Simulation summary

HfZrS2O2 (Cmmm) was studied in DFT (LDA) (remark: doubtful: it includes the strain energy of another functional's geometry), where its energy of mixing from HfZrO4 and HfZrS4 in the Cmmm structure equals 84.68 meV/atom.